Calculated properties

ScHfNi4Al2 [P-6m2]
functional: HSEsol
lowest q = 0 optical phonon frequency ν$_{opt}$ (minus sign if imaginary): 114.7 cm-1

ZnBr3 [C2]
functional: PET-OMat-S (machine-learned potential)
formation enthalpy: -0.8 eV/atom

In$_{2}$Pd [Fm-3m]
functional: OFR2
formation enthalpy: -0.5 eV/atom

silane [C2/c], at 2 GPa
functional: r²SCAN+rVV10
mean atomic volume: 10 Å³ per atom

BiTiPb$_{2}$Se$_{6}$ [R-3], -3% biaxial strain in the (0001) plane, other dimensions held
functional: DFT-HSE06
theoretical band gap: 0.0 eV

GaLiPdBa [R3m]
functional: DFT-PBEsol
remark: without LO-TO splitting
highest Γ-point phonon frequency: 371 cm-1

SnZnCu$_{2}$Se$_{2}$Te$_{2}$ [C2], +1.5% uniaxial strain along [001]
functional: DFT-PBEsol
theoretical band gap: 0.0 eV

fluorite titanium dioxide [Fm-3m]
functional: HSE03
theoretical band gap: 2.4 eV
experimental value: TiO2 (phase not stated): band gap 3.0 eV (bulk)